With r²SCAN, we obtain for trigonal BaCa2Br6 in P-31m a total magnetic moment per atom of 0.0 μB/atom.